| compound | system | theory | magnetic moment per atom [μB/atom] |
|---|---|---|---|
| GdCuO2 | (11-20) slab, about 7 Å thick (on the ordered crystal's own axes), with La for the outermost Gd | HISS | 0.88 |